Calculated properties

Crystal	Space group	System	Functional	Remark	Result
two-atom system of uncharged Mg and Cr in free space	-	lowest electronic state obtained, classical binary collision, repulsive part of the potential only, magnesium on chromium at rest, incident energy in the lab frame	scalar-relativistic r²SCAN	not checked against measurements	nuclear stopping cross-section S_n(E) at E = 147 eV 192 eV Å²; nuclear stopping cross-section S_n(E) at E = 440 eV 314 eV Å²; nuclear stopping cross-section S_n(E) at E = 1467 eV 469 eV Å²; nuclear stopping cross-section S_n(E) at E = 4402 eV 638 eV Å²
rutile TiO₂ with 1 Ti replaced by Al and 1 O by F in a supercell of 8 formula units	-	lowest-energy configuration found, (110) film under 0% biaxial strain, space group Cm, ideal rutile axes with a ≤ b	DFT-LDA	the same calculation in PBEsol on the r2SCAN+rVV10 structure missed its lab check	optical dielectric constant along the a axis 6.39; electronic dielectric constant ε_∞ along b 6.39; optical-frequency dielectric constant for E ∥ c 7.45
amorphous phase of InGaZnO₄ (270 K/ps quench)	-	O atom (bonded to 1 In, 1 Ga and 2 Zn; 3.09 Å from the defect) at an O vacancy (charge +2; the missing O was bonded to 2 In and 1 Zn; nearest metals Zn at 2.0 Å, In at 2.5 Å, In at 2.6 Å, Zn at 2.8 Å and Zn at 3.0 Å)	r2SCAN meta-GGA	such values missed their lab check; a learned potential made the glass; includes a lasting rearrangement of the glass	C_Q (e²qQ/h) of ¹⁷O 2.21 MHz; electric field gradient asymmetry parameter 0.80
dissociative electron attachment to gas-phase AlH₂(AsH₃) yielding rearranged AlH(AsH₃)⁻ and H	-	-	CCSD(T)//ωB97X-D3(BJ)	not checked against measurements	thermochemical onset at 0 K 0.11 eV
N₂* cracking to 2 atomic N* on a CoSi₂(110) slab with an Co/Si mixed termination	-	-	harmonic transition-state theory on r²SCAN+rVV10//rev-vdW-DF2	the same calculation in rev-vdW-DF2 missed its lab check on barriers; a much lower path may exist	log₁₀ of the forward rate constant k_f (s⁻¹) at 200 °C -7.9; log₁₀ of the forward rate constant k_f (s⁻¹) at 300 °C -4.5; log₁₀ of the forward rate constant k_f (s⁻¹) at 400 °C -2.1; 300 °C reverse rate constant per site at unit coverages, log10(k/s⁻¹) -6.6; log₁₀ of the surface reaction probability per collision from the gas phase at 300 °C -14.2
two-atom system of uncharged Cu and Ta in free space	-	lowest-lying state found, central collision (b = 0), energy in the centre-of-mass frame	scalar-relativistic r²SCAN	not checked against measurements; lacks spin-orbit coupling, which matters here	classical turning point at 1 eV 1.803 Å; classical turning point at 3 eV 1.706 Å; classical turning point at 10 eV 1.526 Å; classical turning point at 30 eV 1.314 Å; classical turning point at 100 eV 1.071 Å
α-Al₂O₃	-	Al-site Hf, net spin moment: 0 μB for charge -1, 1 μB for charge -2	HISS	such values missed their lab check	vertical excitation energy from the defect level to the CBM, initial charge state -2 2.20 eV; vertical transition energy for radiative hole capture, initial charge state -2 7.24 eV
the aqueous cleavage of the Si-N bond of Si(NH2)3-NHBH2 (a cluster model of SiBN) by water	-	3 further explicit waters, in pure water, associative path	LC-ωPBE-D3(BJ)/SMD//B3LYP-D4	this method missed its lab check	Gibbs free energy of the product complex relative to the separated reactants at 25 °C -68.6 kJ/mol
Si DB (Si_3 back-bonded) near SiO₂/Si₀.₇₅Ge₀.₂₅(001), with Si₀.₇₅Ge₀.₂₅ strained to Si	-	0.8 Å into the Si0.75Ge0.25 from interface 2, total charge 0, reaction: Si-H → bare Si + H on a nearby anion	RPBE	one path at one site in one model; the end is hardly a minimum; the same calculation in HSE06 missed its lab check	energy of the transition state relative to the final state 0.04 eV; total-energy change from initial to final state 2.60 eV
α-cristobalite SiO2(101) with 4.9 F per nm²	-	intact adsorbed SiMe3(NMe2), coverage 0.61 per nm²	r²SCAN on r²SCAN+rVV10 geometries	-	vacuum-level shift upon adsorption (vs. the adsorbate-free surface) -1.09 eV
amorphous Ga-Zn oxide (Ga:Zn = 1:2)	-	O atom (bonded to 1 Ga and 3 Zn at 1.90 to 2.24 Å), defect-free, quenched sample 2	HSE06 on r²SCAN geometries	such values missed their lab check; a learned potential made the glass	C_Q (e²qQ/h) of ¹⁷O -2.74 MHz
reaction Ta(HN(CH3)2)(N(CH3)2)4N* → Ta(N(CH3)2)4N* + HN(CH3)2* on N-terminated ε-TaN(10-11)	-	-	harmonic transition-state theory on rev-vdW-DF2	this method missed its lab check on barriers	log₁₀ of the forward rate constant k_f (s⁻¹) at 200 °C 10.1; log₁₀ of the forward rate constant k_f (s⁻¹) at 300 °C 10.5; log₁₀ of the forward rate constant k_f (s⁻¹) at 400 °C 10.7; 300 °C reverse rate constant per site at unit coverages, log10(k/s⁻¹) -15.1
perfect crystal of fcc Cu	-	pulled normal to (210) at 0 K with the lateral lattice held and no shear, in its smallest cell, which allows no slip	r2SCAN meta-GGA	-	mean lateral stress (at the highest normal stress, tension positive) 17.2 GPa
β-Si₃N₄(0001) surface terminated with 6.0 NH₂ and 6.0 NH per nm²	-	gain peak (mostly the antisymmetric C-H stretch of CH3 bonded to C) in the infrared difference spectrum (after less before, reacting groups only, field normal to the surface, 20 cm-1 line width) of the step N-H* + Hf(MeCp)2Me(OMe) → N-Hf(MeCp)2(OMe)* + CH4, supercell cross-section 1.5 nm²	r²SCAN+rVV10	such values missed their lab check in r2SCAN+rVV10; the product may have lower forms	harmonic frequency 3103 cm⁻¹
amorphous In-Ga-Zn oxide (In:Ga:Zn = 1:3:6)	-	O atom (bonded to 2 Ga and 1 Zn; 2.97 Å from the defect) at interstitial H (charge -1; as H on metal; nearest metals Ga at 1.6 Å, Ga at 2.3 Å, Zn at 2.6 Å, Zn at 3.1 Å and Zn at 3.3 Å)	LAK on r²SCAN geometries	such values missed their lab check; a learned potential made the glass; usually not the lowest form at this charge	C_Q (e²qQ/h) of ¹⁷O 4.54 MHz
Al₇BN₈	Cm, #8	B-site Be, chemically ordered alloy	DD-RSH-CAM	a lower state may be missing; this method missed its lab check on levels	zero-phonon energy for electron capture at a centre of charge 0 4.42 eV; lattice reorganization energy λ (e⁻ capture, initial q = 0) 1.15 eV; mean energy of the phonons coupled to electron capture by a center of charge 0 72 meV; Huang–Rhys factor (lower bound) for electron capture in the 0 charge state 16.0; classical electron capture barrier for charge state 0 2.34 eV; peak emission energy E_em for electron capture at charge 0 (if radiative) 3.28 eV
gas-phase reaction Fe(CO)4(thf) → Fe(CO)4 + THF	-	thf: tetrahydrofuran	r²SCAN-D4//PBE0-D3(BJ)	this method missed its lab check; a ground state's spin is unsure	BDE_298 79.9 kJ/mol
H interstitial defect in the vicinity of the monoclinic HfO₂(001)/a-SiO₂ interface	-	1.6 Å into the amorphous SiO2 from interface 1, bonded to 1 O at charge +1, bonded to 1 Si at charge -1, Fermi level at the VBM of monoclinic HfO2, against H2 molecules	HSE06 hybrid DFT	one site in one model; not checked against measurements	formation energy for a defect charge of +1 -4.10 eV
gaseous CrO2Cl(NH2)	-	name: amidochlorodioxochromium	CCSD(T)//ωB97X-D3(BJ)	not checked against measurements; spin-contaminated	vertical ionization energy 11.07 eV; first adiabatic ionization energy 10.64 eV
8-formula-unit SrTiO₃ perovskite supercell with 2 Zr substituted for Ti	-	one quasi-random cell, stress-free, space group Cc, pseudocubic axes a ≤ b ≤ c, single domain at 0 K and fixed strain	DFT (PBEsol)	the same calculation in r2SCAN+rVV10 missed its lab check; a very soft mode makes the permittivity uncertain along one axis; functionals disagree over twofold along one direction; the cell is polar, so this may be a frozen ferroelectric's response; omits the quantum motion that keeps real SrTiO3 non-polar	average static dielectric constant 116; static relative permittivity along the a axis 149; static permittivity in the b direction 149; zero-frequency relative permittivity for E ∥ c 49.4
AuAl2	Fm-3m	jump of one host Au atom into a neighboring Au vacancy, 4.25 Å jump with fractional vector 0, 0.5, 0.5	LAK + a wind-force scattering model	the same calculation in r2SCAN missed its lab check	electron-wind parameter K = ρZ_wind for I ∥ jump vector, counted negative when the wind drives the atom along the electron flow -252 μΩ cm
c-Si	-	Zr at an interstitial site, charge +2, spin 1, about C3v symmetry, nucleus: Si with 4 Si at 2.32 to 2.46 Å and 1 Zr at 2.57 Å, 2.57 Å from the atom with the most spin	r²SCAN on HSE06 geometries	the isotropic part lacks core polarization	²⁹Si isotropic hyperfine coupling constant 6.19 MHz; ²⁹Si anisotropic HFCC A_aniso (A∥ = A_iso + 2A_aniso) 0.93 MHz
F_O defect in a-In-Ga-Zn-O with a cation ratio of In:Ga:Zn = 3:2:1	-	O site originally coordinated by two Ga (1.85, 1.88 Å) and one In (2.20 Å), Fermi level at the CBM, referenced to ½F₂ and ½O₂	DD-PBE0	a learned potential made the glass; not checked against measurements; one site in one model	energy of formation for charge state +1 -0.38 eV; energy of formation for charge state -1 1.15 eV
Zn dissolved interstitially in low-k organosilicate glass (SiCOH) with two CH3 groups for every three Si	-	average of the lowest-energy sites of the cells	r²SCAN+rVV10 on r²SCAN geometries	not checked against measurements; the glass is a bond-switching model	(+2/+1) level relative to the valence band maximum 2.09 eV; (+1/0) level relative to the valence band maximum 2.12 eV